Calculated properties

4H-SiC (P63mc), Al on Si's site next to Mg on Si's site, 4H polytype, charge 0, spin 3/2, on the hexagonal site of Si and the quasi-cubic site of Si, about Cs symmetry, nucleus: Si with 4 C at 1.85 to 1.89 Å, 3.84 Å from the atom with the most spin, mean of 4 alike by r2SCAN on HSE06 geometries (remark: the isotropic part lacks core polarization) => ²⁹Si a_iso 8.94 MHz, anisotropic part b of the silicon-29 hyperfine interaction (where A∥ = a + 2b) -0.40 MHz
c-elemental silicon, Bi–S defect pair (BiSi–SSi), charge 0, spin 1/2, about Cs symmetry, nucleus: Si with 4 Si at 2.35 to 2.37 Å, 3.73 Å from the atom with the most spin, mean of 2 alike by PBEsol on HSE06 geometries (remark: probably depends on the cell's size; the isotropic part lacks core polarization) => ²⁹Si a_iso -15.3 MHz, anisotropic part b of the silicon-29 hyperfine interaction (where A∥ = a + 2b) -0.73 MHz